Calculated properties

Within r²SCAN, a (110)-oriented surface of tetragonal Nb$_{2}$Rh$_{3}$Zn in No. 123 (thickness t = 4.1 Å) (remark: doubtful) is found to have an electronic DOS in a window of about ±0.2 eV centered on the Fermi energy of 0.639 states/eV per atom.